Simulation summary

formula	symmetry	system	method	remark	result
face-centered cubic platinum	-	migration of the Al_{Pt}–V_{Pt} pair, path: the lowest for long-range travel	RPBE	the same calculation in PBEsol missed its lab check	activation volume for migration (positive when the barrier increases with pressure) 2.5 Å^3; rate of change of the diffusion barrier with equibiaxial tensile strain in the (111) plane, lowest value over orientations -48 meV/%; dE_m/dε for in-plane biaxial strain, (111) plane (ε > 0 in tension, max. over orientations) -17 meV/%; lower limit over orientations of the slope of hopping barrier versus tensile strain, uniaxial loading along [100] -63 meV/%; upper limit over orientations of the slope of hopping barrier versus tensile strain, uniaxial loading along [100] 22 meV/%
Ni	Fm-3m	Mn migration by the vacancy mechanism, path: the lowest for long-range travel, on Ni's site, paired with a vacancy of Ni	DFT-PBEsol	a rival form or path lies close; the same calculation in RPBE missed its lab check	activation volume for migration (positive when the barrier increases with pressure) 1.6 Å^3; rate of change of the diffusion barrier with equibiaxial tensile strain in the (111) plane, lowest value over orientations -34 meV/%; dE_m/dε for in-plane biaxial strain, (111) plane (ε > 0 in tension, max. over orientations) -29 meV/%; lower limit over orientations of the slope of hopping barrier versus tensile strain, uniaxial loading along [100] -88 meV/%; upper limit over orientations of the slope of hopping barrier versus tensile strain, uniaxial loading along [100] 42 meV/%
argutite (germanium dioxide)	-	interstitial Cu (Cu_{i}) diffusion, path: the lowest for long-range travel along one line, charge +1	DFT-PBEsol	a rival form or path lies close; not checked against measurements	activation volume for migration (positive when the barrier increases with pressure) 1.2 Å^3; slope of migration energy vs. tensile biaxial strain in the (001) plane -40 meV/%; lower limit over orientations of the slope of hopping barrier versus tensile strain, uniaxial loading along [100] -43 meV/%; upper limit over orientations of the slope of hopping barrier versus tensile strain, uniaxial loading along [100] 23 meV/%
zinc blende gallium arsenide	-	interstitial S (S_{i}) diffusion, path: the lowest for long-range travel, charge 0	DFT-r2SCAN	this method missed its lab check	activation volume for migration (positive when the barrier increases with pressure) 3.2 Å^3; rate of change of the diffusion barrier with equibiaxial tensile strain in the (001) plane, lowest value over orientations -40 meV/%; dE_m/dε for in-plane biaxial strain, (001) plane (ε > 0 in tension, max. over orientations) 30 meV/%; lower limit over orientations of the slope of hopping barrier versus tensile strain, uniaxial loading along [110] -44 meV/%; upper limit over orientations of the slope of hopping barrier versus tensile strain, uniaxial loading along [110] 74 meV/%
C	Fd-3m	Te migration by the vacancy mechanism, path: the lowest for long-range travel, on C's site, paired with a vacancy of C, charge 0	DFT-r2SCAN	depends on the cell's size; this method missed its lab check	activation volume for migration (positive when the barrier increases with pressure) 3.4 Å^3; rate of change of the diffusion barrier with equibiaxial tensile strain in the (001) plane, lowest value over orientations -452 meV/%; dE_m/dε for in-plane biaxial strain, (001) plane (ε > 0 in tension, max. over orientations) 67 meV/%; lower limit over orientations of the slope of hopping barrier versus tensile strain, uniaxial loading along [110] -358 meV/%; upper limit over orientations of the slope of hopping barrier versus tensile strain, uniaxial loading along [110] 382 meV/%
hexagonal lanthanum oxide	-	interstitial S (S_{i}) diffusion, path: the lowest for long-range travel within one plane, charge +2	DFT-HSE06	a rival form or path lies close; not checked against measurements	activation volume for migration (positive when the barrier increases with pressure) 9.8 Å^3; slope of migration energy vs. tensile biaxial strain in the (001) plane 19 meV/%; lower limit over orientations of the slope of hopping barrier versus tensile strain, uniaxial loading along [100] -122 meV/%; upper limit over orientations of the slope of hopping barrier versus tensile strain, uniaxial loading along [100] 66 meV/%
m-zirconia	-	interstitial Co (Co_{i}) diffusion, path: the lowest for long-range travel along one line, charge +2	DFT-HSE06	a change of spin could lower the barrier; a rival form or path lies close; not checked against measurements	activation volume for migration (positive when the barrier increases with pressure) 6.6 Å^3
zinc blende indium phosphide	F-43m, no. 216	interstitial Hf (Hf_{i}) diffusion, path: the lowest for long-range travel, charge +4	DFT-HSE06	the same calculation in r2SCAN missed its lab check	activation volume for migration (positive when the barrier increases with pressure) 2.1 Å^3; slope of migration energy vs. tensile biaxial strain in the (001) plane -8 meV/%; lower limit over orientations of the slope of hopping barrier versus tensile strain, uniaxial loading along [110] -29 meV/%; upper limit over orientations of the slope of hopping barrier versus tensile strain, uniaxial loading along [110] 20 meV/%
rhombohedral LaAlO3	R-3c	Ca migration by the interstitial mechanism, path: the lowest for long-range travel along one line, charge +2	DFT-PBEsol	rough, as the host's stress is far from linear; a rival form or path lies close; an unconfirmed saddle; not checked against measurements	activation volume for migration (positive when the barrier increases with pressure) 3.6 Å^3; slope of migration energy vs. tensile biaxial strain in the (001) plane -237 meV/%; lower limit over orientations of the slope of hopping barrier versus tensile strain, uniaxial loading along [100] -213 meV/%; upper limit over orientations of the slope of hopping barrier versus tensile strain, uniaxial loading along [100] 125 meV/%
theta-alumina	-	interstitial Fe (Fe_{i}) diffusion, path: the lowest for long-range travel along one line, charge +3	DFT-HSE06	a rival form or path lies close; not checked against measurements	activation volume for migration (positive when the barrier increases with pressure) -1.3 Å^3
bcc tantalum	-	migration of the Zr_{Ta}–V_{Ta} pair, path: the lowest for long-range travel	RPBE	the same calculation in PBEsol missed its lab check	activation volume for migration (positive when the barrier increases with pressure) 0.7 Å^3; rate of change of the diffusion barrier with equibiaxial tensile strain in the (110) plane, lowest value over orientations -29 meV/%; dE_m/dε for in-plane biaxial strain, (110) plane (ε > 0 in tension, max. over orientations) 29 meV/%; lower limit over orientations of the slope of hopping barrier versus tensile strain, uniaxial loading along [100] -7 meV/%; upper limit over orientations of the slope of hopping barrier versus tensile strain, uniaxial loading along [100] 9 meV/%
bixbyite In2O3	Ia-3	Sc migration by the vacancy mechanism, path: the lowest for long-range travel, on In's site, paired with a vacancy of In, charge -3	DFT-HSE06	a rival form or path lies close; not checked against measurements	activation volume for migration (positive when the barrier increases with pressure) 2.8 Å^3; rate of change of the diffusion barrier with equibiaxial tensile strain in the (001) plane, lowest value over orientations -128 meV/%; dE_m/dε for in-plane biaxial strain, (001) plane (ε > 0 in tension, max. over orientations) 109 meV/%; lower limit over orientations of the slope of hopping barrier versus tensile strain, uniaxial loading along [110] -45 meV/%; upper limit over orientations of the slope of hopping barrier versus tensile strain, uniaxial loading along [110] 62 meV/%